{"formula": "Y3Rh2ZnAu2", "sg": "Ama2", "xc": "r2SCAN meta-GGA", "electronic density of states near the Fermi level (within about 0.4 eV) [states/eV per atom]": 0.558, "mixing energy relative to Y3Rh2Au3 and Y3Rh2Zn3 in the P-62m structure [meV/atom]": -19.90}